We ran r²SCAN on the recoil ejection of MoH from the surface of initially bare Mo(110), then modified (added H: 4.8 per nm²) (kick along the outward normal to the group MoH as a whole with ligands that it shared with its neighbours, which has 10 Mo-Mo, 1 Mo-H and 2 H-Mo bonds to the surface and whose Mo lies 1.10 Å below the highest atom, 0.84 nm² cell at 0 K) and found that its pre-recoil average Bader net charge of the hydrogen atoms bonded to it is -0.43 e and its pre-recoil average Bader net charge of the molybdenum atoms bonded to it is 0.08 e.